DFT results

| Crystal | Symmetry | System | Functional | Remark | Result | measured |
|---|---|---|---|---|---|---|
| MgAg2MoSe4 | I-4, no. 82 | - | PET-OMat-S (machine-learned potential) | not the ground state | isotropic shear modulus μ (Hill approximation) 13.54 GPa; Young's modulus E in the Hill approximation 37.19 GPa; single-crystal elastic constant C11 60.96 GPa; single-crystal elastic constant C12 42.41 GPa; single-crystal elastic constant C13 43.74 GPa; single-crystal elastic constant C33 59.81 GPa | - |
| PbHgSSe | P3m1 | - | WC | - | calculated E_g (direct) 0.744 eV | - |
| SrMgZnSb2 | Cmc21, no. 36 | - | PET-MAD-S 1.6 (machine-learned potential) | - | compression modulus 43 GPa | - |
| ordered Sn1.5Si1.5Pb | P3m1, no. 156 | at 3 GPa | MS-B86bl | - | volume 29.1 Å³/atom | - |
| Cu3Pb3Se5Te | P3m1, no. 156 | - | r²SCAN | - | volume 23.1 Å³/atom | - |
| CaB2O4 | Cccm, no. 66 | - | HSE06 | - | calculated band gap 7.45 eV | - |
| Ta2Ge | I4/mmm, no. 139 | - | MS-B86bl | - | volume 16.8 Å³/atom | - |
| ordered Nb2MoSi1.5Ge0.5 | Amm2, no. 38 | - | rev-vdW-DF2 | - | near-Fermi-level density of states (DOS, window half-width ≈ 0.4 eV) 0.637 states/eV per atom | - |
| In2Al6AsPSb6 | Cm | -4.5% biaxial strain in the (001) plane, other dimensions held | HSE06 | - | calculated band gap 0.66 eV | - |
| Ru6Al4SiGe | C2/m | - | TM | - | reflectance at 589 nm 28.67 %; n(589 nm) 2.674; extinction coefficient κ (λ = 589 nm) 1.223; n(193 nm) 2.868; extinction coefficient κ (λ = 193 nm) 1.486 | - |
| ordered Zr0.5Hf0.5WC2 | C2/m, no. 12 | - | r²SCAN | - | heat of formation -0.56 eV atom⁻¹ | - |
| Mn | P63/mmc, no. 194 | at 5 GPa | MS2 | - | calculated band gap 0.00 eV | Mn (β, P4132) at ambient pressure: band gap 0 eV (metallic, no gap) |
| RbCo3O6 | C2/m, no. 12 | - | SevenNet-l3i5 (machine-learned potential) | without LO-TO splitting | highest-frequency Γ mode without LO–TO splitting 590 cm-1 | - |
| HfZrTaS6 | Cm | - | vdW-DF-C09 | - | calculated band gap 0.00 eV | - |
| HfNF | R-3m, no. 166 | - | HSE06 | - | single-crystal elastic constant C13 133.7 GPa; single-crystal elastic constant C33 226.2 GPa; single-crystal elastic constant C44 99.86 GPa; ν_H 0.345; polycrystalline longitudinal sound velocity 5.228 km s⁻¹; transverse sound velocity v_t of the polycrystalline aggregate 2.544 km s⁻¹ | - |
| HfPtS3Te | P3m1 | +3% uniaxial strain along [0001] | MN15-L | - | conduction-band effective mass 0.68 m_e | - |
| TaNi7 | P-6m2, no. 187 | - | HSE06 | doubtful: the average over energy may be far from the value at the Fermi level itself, and can even change the other way | near-Fermi-level density of states (DOS, window half-width ≈ 0.2 eV) 0.435 states/eV per atom | - |
| Mo2WCo3AlGe2 | Pm, no. 6 | - | r2SCAN+rVV10 | doubtful: it includes the strain energy of another functional's geometry | heat of formation 0.04 eV atom⁻¹ | - |
| TaZr4W5 | P4/mmm | - | GGA-PBEsol | - | heat of formation 0.18 eV atom⁻¹ | - |
| Rh6CoNiAl8 | I4/mmm, no. 139 | +3% biaxial strain in the (001) plane | PET-MAD-S 1.6 (machine-learned potential) | - | volume 13.4 Å³/atom | - |
| TeSe3O8 | Pm, no. 6 | +2% uniaxial strain along [010], other dimensions held | HSE06+BSE | - | electron–hole binding energy of the lowest direct excitonic state 0.766 eV; energy of the first bright exciton 4.118 eV; absorption edge at α = 10 μm⁻¹ 4.017 eV; reflectance at 589 nm 15.30 %; n(589 nm) 2.285 | - |
| EuAg2Si2 | I4/mmm, no. 139 | - | PBEsol+SOC | - | total magnetic moment per atom 1.34 Bohr magnetons per atom | - |
| TiWAlC | P-3m1 | - | LDA | - | volume 13.0 Å³/atom | - |
| SrLi2O2 | I41/amd | - | GW (G0W0 from r2SCAN) | - | calculated band gap 5.06 eV | - |